Cu substituting for Si at the coincidence interface of tetragonal MoSi2(110) with O-terminated α-quartz SiO2(0001), one solute atom per 1.59 nm², matched at 9:7 surface cells, rotated by 19°, SiO2 strained by 4.4% and 4%
functional: DFT-PBEsol
remark: not checked against measurements; an idealized interface, with no sites tried inside the SiO2; the partner has distorted
solute binding energy at the most stable site relative to a substitutional site in bulk MoSi2, negative if bound: -0.61 eV

Al substituting for Mo at the (211) twin boundary in C11b MoSi2, one solute atom per 0.85 nm²
functional: DFT (r2SCAN)
remark: not checked against measurements
solute binding energy at the most stable site relative to a substitutional site in bulk MoSi2, negative if bound: -1.33 eV